Within PBE0, ordered MgTe0.75Se0.25 (space group P6_3mc, hexagonal) (remark: doubtful: it includes the strain energy of another functional's geometry) is found to have an energy of mixing from MgTe and MgSe in the P63mc structure of 9.184 meV/atom.